{"compound": "ordered AuNiAs0.5P0.5", "space_group": "P4mm", "method": "MS-PBEl", "density of states within about 0.2 eV of the Fermi level [states/eV per atom]": 0.588}
{"compound": "Zr3Ga", "space_group": "Pmmn", "system": "on the lattice of Ti3Ga", "method": "hybrid DFT (HSE06)", "density of states within about 0.2 eV of the Fermi level [states/eV per atom]": 0.678}
{"compound": "TaRu3", "space_group": "P63/mmc", "method": "HISS", "density of states within about 0.2 eV of the Fermi level [states/eV per atom]": 0.710}
{"compound": "Sr2PdGe", "space_group": "Amm2", "system": "on the lattice of Ba2PdGe", "method": "DFT (PBEsol)", "density of states within about 0.2 eV of the Fermi level [states/eV per atom]": 0.602, "mean Fermi velocity [10⁵ m/s]": 3.726, "Drude plasma energy (mean over directions) [eV]": 3.007, "resistivity times mean free path, ρλ (mean over directions) [10⁻¹⁶ Ω m²]": 24.63}
{"compound": "antiperovskite Mn3PtN", "system": "on the lattice of Mn3CuN", "method": "AM05", "density of states within about 0.2 eV of the Fermi level [states/eV per atom]": 0.822, "spin polarisation near the Fermi level [%]": 39.14, "largest spin moment on one atom [μB]": 3.017}
{"compound": "Hf2Si (dihafnium silicide)", "space_group": "I4/mcm", "method": "LDA (VWN)", "density of states within about 0.2 eV of the Fermi level [states/eV per atom]": 0.425}
{"compound": "ZrCu2Zn", "space_group": "Fm-3m", "method": "HSE12", "density of states within about 0.2 eV of the Fermi level [states/eV per atom]": 0.226, "mean Fermi velocity [10⁵ m/s]": 7.202}
{"compound": "gamma titanium monoaluminide", "method": "DFT (r2SCAN)", "density of states within about 0.2 eV of the Fermi level [states/eV per atom]": 0.791, "mean Fermi velocity [10⁵ m/s]": 4.109, "shear modulus (Hill average) [GPa]": 76.98, "Young's modulus (Hill average) [GPa]": 190.7, "Poisson's ratio (Hill average)": 0.239, "longitudinal speed of sound in a polycrystal [km/s]": 7.612, "measured": "TiAl (γ, P4/mmm): shear modulus 75.7 GPa (298 K), Young's modulus 175 GPa, Poisson's ratio 0.238"}
{"compound": "Ge6SiC", "space_group": "P3m1", "system": "+1.5% biaxial strain in the (0001) plane", "method": "DFT (PBEsol)", "density of states within about 0.2 eV of the Fermi level [states/eV per atom]": 0.100, "energy relative to the unstrained cell [meV/atom]": 4.963, "mean in-plane stress, positive in tension [GPa]": 2.622}
{"compound": "Ni2Cu2InSn", "space_group": "I4mm", "method": "DFT (PBEsol)", "density of states within about 0.2 eV of the Fermi level [states/eV per atom]": 0.481, "shear modulus (Hill average) [GPa]": 38.33, "Young's modulus (Hill average) [GPa]": 105.0, "elastic constant C11 [GPa]": 157.9, "elastic constant C12 [GPa]": 124.5, "elastic constant C13 [GPa]": 115.0}
{"compound": "Mo2Si3C5", "space_group": "R3m", "system": "+1% biaxial strain in the (0001) plane", "method": "DFT (r2SCAN)", "density of states within about 0.2 eV of the Fermi level [states/eV per atom]": 0.354, "energy relative to the unstrained cell [meV/atom]": 3.176, "mean in-plane stress, positive in tension [GPa]": 4.413}
{"compound": "Pb3GeSn2", "space_group": "P3m1", "method": "hybrid DFT (HSE06)", "density of states within about 0.2 eV of the Fermi level [states/eV per atom]": 0.144}
{"compound": "Mo5W4", "space_group": "P-3m1", "method": "DFT (r2SCAN)", "density of states within about 0.2 eV of the Fermi level [states/eV per atom]": 0.492}
{"compound": "AlPd2", "space_group": "I4/mmm", "method": "DFT-LDA", "density of states within about 0.2 eV of the Fermi level [states/eV per atom]": 0.370, "mean Fermi velocity [10⁵ m/s]": 7.019}
{"compound": "Pt6CdAg3", "space_group": "Pm", "system": "+2.25% biaxial strain in the (010) plane, other dimensions held", "method": "DFT (PBEsol)", "density of states within about 0.2 eV of the Fermi level [states/eV per atom]": 0.672, "energy relative to the unstrained cell [meV/atom]": 21.87, "mean in-plane stress, positive in tension [GPa]": 9.246}
{"compound": "HfSiCSn", "space_group": "P3m1", "method": "HISS", "density of states within about 0.2 eV of the Fermi level [states/eV per atom]": 0.446, "mean Fermi velocity [10⁵ m/s]": 3.571}
{"compound": "GaSb2BAs4", "space_group": "P3m1", "method": "rev-vdW-DF2", "density of states within about 0.2 eV of the Fermi level [states/eV per atom]": 0.404}
{"compound": "B2 iron monosilicide", "system": "+3% biaxial strain in the (001) plane", "method": "hybrid DFT (HSE06)", "density of states within about 0.2 eV of the Fermi level [states/eV per atom]": 0.051, "energy relative to the unstrained cell [meV/atom]": 34.34, "mean in-plane stress, positive in tension [GPa]": 17.30}
{"compound": "HfNbC2", "space_group": "R-3m", "system": "+3% biaxial strain in the (11-20) plane, other dimensions held", "method": "HSEsol", "remark": "doubtful: the average over energy may be far from the value at the Fermi level itself, and can even change the other way", "density of states within about 0.2 eV of the Fermi level [states/eV per atom]": 0.291}
{"compound": "TiPt2S2Se4", "space_group": "C2/m", "method": "DFT-LDA", "density of states within about 0.2 eV of the Fermi level [states/eV per atom]": 0.355}
{"compound": "Heusler Cu2ZnAl", "method": "rSCAN", "density of states within about 0.2 eV of the Fermi level [states/eV per atom]": 0.168, "mean Fermi velocity [10⁵ m/s]": 14.56}
{"compound": "Pd5In", "space_group": "P4/mmm", "method": "DFT-LDA", "density of states within about 0.2 eV of the Fermi level [states/eV per atom]": 0.952}
{"compound": "CdSnTe2", "space_group": "R-3m", "method": "hybrid DFT (HSE06)", "density of states within about 0.2 eV of the Fermi level [states/eV per atom]": 0.106}
{"compound": "ordered CsCd0.5Hg0.5Sb", "space_group": "P-6m2", "system": "on the lattice of Rb2CdHgSb2", "method": "DFT (PBEsol)", "density of states within about 0.2 eV of the Fermi level [states/eV per atom]": 0.037}